DFT results

Al4 As3 In3 P4 (R3m) (at 4 GPa) was studied in PET-OMat-S (machine-learned potential), where its volume equals 23.0 Å^3/atom.